First-principles data

crystal, case, method, d(As–Ge) at the TS (bond formed) [Å], d(H–Sn) at the TS (bond formed) [Å], TS bond length of the As–H bond that is cleaved [Å], lower bound on the TS imaginary frequency [cm-1]
"hydrogen-passivated (2×1) reconstruction of the germanium (001) surface, outside the reaction site", "reaction AsH3(g) → AsH2* + H* (dissociative adsorption; AsH2 goes to the Ge atom and H to the Sn atom) at the two atoms of one dimer (bare Ge and bare Sn), surface cell area 2.56 nm²", r2SCAN+rVV10, 2.48, 2.17, 1.72, 791